- Ti(N(CH3)2)2Cp adsorbed on Si/Ti-terminated C54-TiSi2(131) (axes a < b < c): r²SCAN+rVV10//rev-vdW-DF2 (remark: the same calculation in rev-vdW-DF2 missed its lab check) E_f (vs. Ti(s), CH4(g), NH3(g), H2(g)) 5.32 eV
- H_i near SiO2 on polar-face 4H-SiC (model 3), 3.1 Å into the amorphous SiO2 from interface 1, the Si face, (0001), of 4H-SiC against SiO2, bonded to 1 O at charge +1, bonded to 1 Si at charge -1, Fermi level at the VBM of 4H-SiC, against H2 molecules: HSE06 (remark: one site in one model; not checked against measurements) E_f (q = -1) 3.47 eV
- interstitial O near the Si(001)/SiO2 interface, 0.4 Å into Si from interface 1, q=+2 bonding 2 Si, q=-2 bonding 2 Si, EF at VBM(Si), O2 molecule reservoir: HISS (remark: one site in one model; includes a wider rearrangement of the stack; the defect moves or rebonds away from this site; its depth differs with its charge; not checked against measurements) E_f (q = +2) -1.47 eV, E_f (q = +1) -1.48 eV
- CH2CH2OH adsorbed on Ir(111) precovered with 1.9 (Cp) per nm², 1.61 nm² cell: RPBE//rev-vdW-DF2 (remark: the same calculation in rev-vdW-DF2 missed its lab check on clean surfaces; the layer has a lower arrangement that the search missed) formation energy (gas-phase references: CH4, H2O, H2) 2.81 eV
- oxygen interstitial close to the amorphous HfO2/amorphous In2O3 interface, 2.9 Å into the amorphous In2O3 from interface 2, bonded to 1 Hf + 2 In at charge +1, bonded to 4 In at charge -2, Fermi level at the VBM of amorphous In2O3, against O2 molecules: HISS (remark: one site in one model; the defect moves or rebonds away from this site; a charge may be bound only by the small cell; not checked against measurements) E_f (q = +1) -1.09 eV
- CH3O adsorbed on Al/Ru-terminated RuAl(110): optB88-vdW//rev-vdW-DF2 (remark: the same calculation in rev-vdW-DF2 missed its lab check) formation energy (gas-phase references: CH4, H2O, H2) 0.04 eV
- H at an O vacancy site in amorphous In Mg oxide with In and Mg in the atomic ratio 5:1, averaged across sites, EF at the CBM, relative to half the O2 and half the H2 energies: HISS (remark: a learned potential made the glass; not checked against measurements) E_f (q = +1) 3.29 eV
- atomic Al adsorbed on Al/Rh-terminated RhAl(110) precovered with 4.9 AlCl per nm², 1.01 nm² cell: r²SCAN+rVV10//rev-vdW-DF2 (remark: the same calculation in rev-vdW-DF2 missed its lab check on clean surfaces) formation energy against Al(s) -0.19 eV, adsorption energy difference from the bare surface (positive if weaker) 0.36 eV
- oxygen vacancy (V_O) in amorphous indium tungsten oxide with In:W = 14:1, averaged over sites, Fermi level at EC, chemical potential from ½O2: HISS (remark: a learned potential made the glass; not checked against measurements; single trapped electrons weren't searched, and may be lower in hybrids; some of its traps are shallow in r2SCAN, and may ionise in a larger cell; at some sites another trap is over 1 eV lower) E_f (q = 0) 3.84 eV
- interstitial O near the interface of Al2O3 on cation-terminated In0.5Ga0.5As(001), 6.0 Å into the In0.5Ga0.5As from interface 2, the lower cation-terminated (001) face of In0.5Ga0.5As against Al2O3, bonded to 1 As + 1 Ga + 1 In at charge +2, bonded to 2 Ga + 2 In at charge -2, Fermi level at the VBM of In0.5Ga0.5As, against O2 molecules: r²SCAN (remark: one site in one model; not checked against measurements) E_f (q = 0) -1.27 eV
- atomic O adsorbed on Si-terminated Mo3Si(110) precovered with 17.7 O per nm², in-plane cell area 1.35 nm²: optB88-vdW//rev-vdW-DF2 (remark: the same calculation in rev-vdW-DF2 missed its lab check on clean surfaces; the surface itself rearranges; the layer rearranges into a lower form than its reference; the layer has a lower arrangement that the search missed; may include a further rebuilding of the surface) reaction energy of formation from gaseous H2O and gaseous H2 -1.02 eV, adsorption energy difference from the bare surface (positive if weaker) -0.25 eV
- nitrogen vacancy near the SiO2/GaN(1-100) interface, 0.5 Å into the GaN from interface 1, at a site bonded to 3 Ga + 1 Si, Fermi level at the VBM of GaN, against N2 molecules: HSE06 (remark: one site in one model; not checked against measurements) E_f (q = -1) 6.83 eV, E_f (q = -2) 10.96 eV, E_f (q = -3) 15.62 eV